According to r2SCAN meta-GGA, a random alloy of Ta0.5Sb1.5O5 [C2/c] has a cell volume per atom of 12 Å³/atom.
At the r2SCAN meta-GGA level, the random-alloy phase of MnxSc1−xCoSi (x = 0.25) [Pnma, #62] shows a cell volume per atom of 14 Å³/atom.
At the r2SCAN meta-GGA level, the random-alloy phase of V2.25Mo0.75B2 [P4/mbm, #127] shows a cell volume per atom of 10 Å³/atom.
At the r2SCAN meta-GGA level, the random-alloy phase of Cu2ZnGe0.75Sn0.25S4 [I-42m, #121] shows a cell volume per atom of 19 Å³/atom.